Computed values

4H-SiC [P63mc], Mg on Si's site next to P on C's site, 4H polytype, charge +1, spin 1, on the quasi-cubic site of C and the quasi-cubic site of Si, about Cs symmetry, nucleus: Si with 4 C at 1.85 to 1.88 Å, 1.85 Å from the atom with the most spin, mean of 2 alike, the lower in isotropic coupling's size of 2 such
functional: HSE06
remark: the isotropic part lacks core polarization
²⁹Si principal hyperfine coupling constant (smallest in magnitude): 14.4 MHz
²⁹Si principal hyperfine coupling constant (intermediate in magnitude): 14.7 MHz
largest-magnitude principal value of the ²⁹Si hyperfine tensor: 15.0 MHz

diamond cubic Si, substitutional Pt atom paired with a substitutional S atom (Pt_Si–S_Si), charge +1, spin 1/2, about C1 symmetry, nucleus: Si with 4 Si at 2.35 to 2.37 Å, 3.86 Å from the atom with the most spin, mean of 2 alike
functional: HSE06
remark: the isotropic part lacks core polarization
²⁹Si principal hyperfine coupling constant (smallest in magnitude): -30.9 MHz
²⁹Si principal hyperfine coupling constant (intermediate in magnitude): -32.3 MHz
largest-magnitude principal value of the ²⁹Si hyperfine tensor: -45.8 MHz